Within LAK on r²SCAN geometries, an O atom (bonded to 1 In and 2 Ga; 3.99 Å from the defect) at an O vacancy (charge +2; the missing O was bonded to 3 Ga; nearest metals Ga at 1.9 Å, Ga at 2.1 Å, Ga at 2.4 Å, Ga at 3.1 Å and In at 3.3 Å) in amorphous In-Ga oxide (In:Ga = 1:2) (remark: such values missed their lab check; a learned potential made the glass) is found to have a quadrupole coupling C_Q of ¹⁷O of 4.40 MHz. Within LAK on r²SCAN geometries, an O atom (bonded to 2 Ga and 1 Zn; 3.83 Å from the defect) at interstitial H (charge -1; as a hydroxyl; nearest metals Zn at 2.4 Å, Ga at 2.5 Å, Ga at 2.6 Å, Zn at 2.6 Å and Ga at 2.9 Å) in amorphous Ga-Zn oxide (Ga:Zn = 1:1) (remark: such values missed their lab check; a learned potential made the glass; metals trap two of the electrons) is found to have a quadrupole coupling C_Q of ¹⁷O of 5.38 MHz. Within r2SCAN, an O atom (bonded to 2 In and 2 Zn; 2.65 Å from the defect) at an O vacancy with two H 4.3 Å away (charge 0; as two H on metals; the missing O was bonded to 4 In; the metals nearest to the vacant site are In at 2.2 Å, In at 2.7 Å, In at 2.7 Å, In at 2.9 Å and Zn at 3.0 Å) in amorphous In-Zn-O with In:Zn = 1:2 (remark: such values missed their lab check; a learned potential made the glass; includes a lasting rearrangement of the glass) is found to have a quadrupole coupling C_Q of ¹⁷O of 2.73 MHz and a field-gradient asymmetry η of 0.65. Within HSE06 on r²SCAN geometries, an O atom (bonded to 2 In and 1 Ga; 2.77 Å from the defect) at an O vacancy with one H 4.4 Å away (charge -1; as H on metal; the missing O was bonded to 3 In; the metals nearest to the vacant site are In at 1.5 Å, In at 2.2 Å, Ga at 2.5 Å, In at 2.7 Å and In at 3.5 Å) in amorphous In-Ga-Zn oxide (In:Ga:Zn = 3:1:2) (remark: such values missed their lab check; a learned potential made the glass; it may ionize in a larger cell; metals trap two of the electrons, and in HSE06 such forms are almost never as stable as charge +1; includes a lasting rearrangement of the glass) is found to have a quadrupole coupling C_Q of ¹⁷O of 5.18 MHz. An O atom (bonded to 3 Ga at 1.82 to 1.94 Å) in amorphous Ga₂O₃ (defect-free, melt-quenched sample 7) was studied in r2SCAN (remark: such values missed their lab check; a learned potential made the glass), where its quadrupole coupling C_Q of ¹⁷O equals 5.27 MHz and its field-gradient asymmetry η equals 0.33. Within r2SCAN, an O atom (bonded to 1 In and 2 Ga at 1.85 to 2.22 Å) in amorphous 2:3:1 indium-gallium-zinc oxide (defect-free, melt-quenched sample 8) (remark: such values missed their lab check; a learned potential made the glass) is found to have a quadrupole coupling C_Q of ¹⁷O of 4.53 MHz and a field-gradient asymmetry η of 0.56. Within HSE06 on r²SCAN geometries, an O atom (bonded to 1 Ga and 2 Zn; 3.15 Å from the defect) at an O vacancy with one H 2.1 Å away (charge +1; as H on metal; the missing O was bonded to 3 Ga; the metals nearest to the vacant site are Ga at 1.9 Å, Ga at 2.2 Å, Ga at 2.4 Å, Zn at 2.6 Å and Zn at 2.7 Å) in amorphous Ga-Zn-O with Ga:Zn = 1:2 (remark: such values missed their lab check; a learned potential made the glass; the sign means little, as η is near 1) is found to have a quadrupole coupling C_Q of ¹⁷O of 5.40 MHz. An O atom (bonded to 1 In and 3 Zn; 3.89 Å from the defect) at interstitial H (charge +1; as a hydroxyl; nearest metals Zn at 2.5 Å, Zn at 2.5 Å, Zn at 2.5 Å, Zn at 2.6 Å and Zn at 2.8 Å) in amorphous In-Ga-Zn oxide (In:Ga:Zn = 5:1:6) was studied in LAK on r²SCAN geometries (remark: such values missed their lab check; a learned potential made the glass; includes a lasting rearrangement of the glass), where its quadrupole coupling C_Q of ¹⁷O equals -2.50 MHz. Within HSE06 on r²SCAN geometries, an O atom (bonded to 2 Ga and 1 Zn; 3.67 Å from the defect) at an O vacancy (charge +2; the missing O was bonded to 2 Ga and 1 Zn; nearest metals Zn at 1.8 Å, Ga at 2.1 Å, Ga at 2.6 Å, Zn at 3.0 Å and Ga at 3.3 Å) in amorphous Ga-Zn-O with Ga:Zn = 2:1 (remark: such values missed their lab check; a learned potential made the glass) is found to have a quadrupole coupling C_Q of ¹⁷O of 2.34 MHz. Within LAK on r²SCAN geometries, an O atom (bonded to 3 In; 3.65 Å from the defect) at an O vacancy (charge 0; the missing O was bonded to 2 In and 1 Ga; nearest metals In at 1.7 Å, Ga at 1.9 Å, In at 2.4 Å, In at 3.4 Å and In at 3.4 Å) in amorphous In-Ga oxide (In:Ga = 2:1) (remark: such values missed their lab check; a learned potential made the glass; it may ionize in a larger cell) is found to have a quadrupole coupling C_Q of ¹⁷O of 4.94 MHz. An O atom (bonded to 2 Ga; to 3 Ga without the defect; 2.31 Å from the defect) at an O vacancy (charge +2; the missing O was bonded to 3 Ga; nearest metals Ga at 1.6 Å, Ga at 2.4 Å, Ga at 3.1 Å, In at 3.3 Å and Ga at 3.6 Å) in amorphous In-Ga-O with In:Ga = 1:5 was studied in LAK on r²SCAN geometries (remark: such values missed their lab check; a learned potential made the glass; includes a lasting rearrangement of the glass; the sign means little, as η is near 1), where its quadrupole coupling C_Q of ¹⁷O equals -5.21 MHz. Within LAK on r²SCAN geometries, an O atom (neighbours In at 2.07 Å (which has 5 O), In at 2.12 Å (6 O), In at 2.13 Å (6 O); 2.69 Å from the defect) at interstitial H (charge -1; as H on metal; nearest metals In at 1.8 Å, Ga at 2.3 Å, In at 2.9 Å, In at 2.9 Å and In at 3.7 Å) in amorphous In-Ga-Zn oxide (In:Ga:Zn = 10:1:1) (remark: such values missed their lab check; a learned potential made the glass; usually not the lowest form at this charge; the sign means little, as η is near 1) is found to have a quadrupole coupling C_Q of ¹⁷O of -3.33 MHz and a field-gradient asymmetry η of 0.99.